Ba4As2Se (I-42d), temperature: 600, bands: hse06, carriers: holes, doping: 19 by perturbation theory (r2SCAN) → ε<sub>∞</sub> used in AMSET 7.6
Cu2SiTe3 (Cmc21), temperature: 900, bands: hse06, carriers: holes, doping: 19 by perturbation theory (r2SCAN) → ε<sub>∞</sub> used in AMSET 12.6
Cd4 P3 Sb1 (Pc), temperature: 600, bands: hse06, carriers: holes, doping: 19 by perturbation theory (r2SCAN) → ε<sub>∞</sub> used in AMSET 15.7
rock-salt ScN by perturbation theory (r2SCAN) → ε<sub>∞</sub> used in AMSET 10.2